Simulation summary

## rhombohedral Ag3Cu (space group R-3m, No. 166)
PBEsol results
density of states within about 0.2 eV of the Fermi level: 0.273 states/eV per atom